Computed values

Task: estimate the r2SCAN+D3(BJ)-ATM result for the neutral point defect v_H (6-fold site) in PtRb3H5 [#127] (36-atom supercell).
Answer: net μ_spin per cell 1 Bohr magnetons and largest atomic spin magnetic moment 0.021 Bohr magnetons

Task: estimate the r2SCAN result for the point defect Ge_C in AlZr3C2 MAX phase (25% Ge doping).
Answer: unit-cell edge length a 3.319 Å, c-axis length 21.49 Å, average of the 6 shortest interatomic distances from the doping site 2.899 Å and ΔV/V (per-atom volumes) 6.746 %

Task: estimate the r2SCAN+D4 result for the (100) face of Al3Ag [#129] (5.7 Å thin film).
Answer: specific surface energy 0.99 J m-2

Q: What does rev-vdW-DF2 give for Sn3Te2S2 [#12]?
A: The bulk modulus B_0 is 28 GPa.

Q: What does r2SCAN give for the neutral point defect Ba_i in PtIrBaO6 [#149] (27-atom supercell, elemental reference states)?
A: The defect formation enthalpy ΔH_f is -3.67 eV.

Task: estimate the HSE06 result for Ag substituting for Ni (12-fold site) in TiNi5Si [P4/mmm] (1 in 20).
Answer: substitution energy E_sub 1.97 eV

Q: What does LDA+U give for ZnCdSi2As4 [#82]?
A: The harmonic average of the effective mass of holes over crystal directions is 0.205 m_e.

Task: estimate the PBEsol result for the (100) surface of Sr2IrCuO6 [I4/m] (8.0 Å film) (remark: not the ground state).
Answer: net magnetic moment μ 0.24 μB per atom

Task: estimate the PBEsol result for a film, in (001) orientation, of Cu5Ag4 (approximately 12 Å thick, {531} in cubic notation, with rhodium replacing the outermost silver).
Answer: density of states within about 0.2 eV of the Fermi energy 0.512 states/eV per atom

Q: What does r2SCAN give for the (11-20) face of Nb3TiCN3 [#160] (7.7 Å thin film)?
A: The density of states within about 0.2 eV of the Fermi energy is 0.354 states/eV per atom.

Task: estimate the r2SCAN result for the (110) face of ZnPd2Ta [#123] (8.0 Å thin film).
Answer: vacuum work function 4.50 eV

Q: What does r2SCAN give for the (110) surface of TiAu2Al [P4/mmm] (4.3 Å film) (remark: doubtful)?
A: The density of states within about 0.2 eV of the Fermi energy is 0.624 states/eV per atom and the degree of spin polarisation around E_F is -7.82 %.

Q: What does LDA give for Ni2Pt2CoMn [#10]?
A: The net magnetic moment μ is 1.07 μB per atom.

Task: estimate the WC result for the (010) face of Ir5Ta [#65] (17.4 Å thin film) (remark: doubtful: it includes the strain energy of another functional's geometry).
Answer: specific surface energy 2.96 J m-2

Task: estimate the PET-OMAD-S (machine-learned potential) result for Hg substituting for Al (site 3 of 3) in RuAl6 [Cmcm] (1 in 24).
Answer: substitution energy E_sub 0.72 eV

Q: What does HSEsol give for In2Au3Sb [#63]?
A: The calculated energy gap is 0.00 eV.

Q: What does r2SCAN+rVV10 give for LaVO4 [P21/c]?
A: The E_f is -3.32 eV atom⁻¹.

Q: What does r2SCAN+rVV10 give for the point defect Al_Si in CuSiO3 [#51] (12.5% Al doping) (remark: not the ground state)?
A: The unit-cell edge length a is 8.437 Å, the b is 2.838 Å, the c-axis length is 4.651 Å, the average of the 4 shortest interatomic distances from the doping site is 1.762 Å and the ΔV/V (per-atom volumes) is -0.600 %.

Task: estimate the EAM (force field) result for CuAu4Pd3 [#12].
Answer: shear modulus (VRH average) 38.59 GPa, E_Hill 107.6 GPa, Poisson's ratio ν_H in the Hill approximation 0.394, longitudinal acoustic velocity (polycrystalline average) 3.758 km/s, polycrystalline shear wave velocity 1.569 km/s and elastic Debye temperature θ_D 211.9 K

Task: estimate the HSE06 result for Pb substituting for Si (9-fold site) in ScRh3Si7 [R-3c] (1 in 28).
Answer: substitution energy E_sub 2.75 eV

Task: estimate the MACE-MPA-0 (machine-learned potential) result for Mg9Ca2Ba [#166].
Answer: E_f -0.08 eV atom⁻¹

Task: estimate the SevenNet-0 (machine-learned potential) result for a neutral Co vacancy in MnCo2Ga3 [P4/mmm] (24-atom cell, from the pure elements) (remark: doubtful: it relaxed to a cell whose proportions differ from the given one's by over 8%).
Answer: defect formation enthalpy ΔH_f 0.20 eV

Task: estimate the PBEsol result for the (10-10) surface of Hf3Zr3AuSb2 [P-62m] (20.0 Å film).
Answer: vacuum work function 4.01 eV

Task: estimate the r2SCAN result for B2 AlPt [#221] (remark: doubtful).
Answer: reflectivity R(λ = 589 nm) 53.19 %, optical constant n at 589 nm 1.543, k at 589 nm 2.592 and optical constant n at 193 nm 2.233

Task: estimate the HSEsol+SOC result for the (100) face of OsRbCsO4 [#82] (13.2 Å thin film).
Answer: ionisation energy 4.98 eV

Task: estimate the r2SCAN+D3(BJ) result for Ag2CaGeS4 [#23].
Answer: mean atomic volume 21.3 A^3/atom

Task: estimate the PBEsol result for the neutral point defect Ru_Ti (site 2 of 2) in Ru4WTi3 [#166] (32-atom supercell).
Answer: density of states within about 0.4 eV of the Fermi energy 0.685 states/eV per atom

Task: estimate the r2SCAN result for the (100) face of GaLaSrO4 [#107] (7.7 Å thin film).
Answer: specific surface energy 1.17 J m-2

Q: What does OFR2 give for NbZrHf2N4 [#123]?
A: The density of states within about 0.4 eV of the Fermi energy is 0.394 states/eV per atom.

Q: What does r2SCAN+SOC give for the (010) face of AlLa2Si [#38] (11.2 Å thin film)?
A: The calculated energy gap is 0.00 eV.

Q: What does r2SCAN give for molybdenum-site vanadium in MoRb2O2S2 [#15] (substituted fraction x = 1/4)?
A: The net μ_spin per cell is 1 Bohr magnetons and the largest atomic spin magnetic moment is 0.337 Bohr magnetons.

Task: estimate the LDA result for the (11-20) face of SnIn2Ni6Sb [#187] (4.1 Å thin film).
Answer: vacuum work function 4.62 eV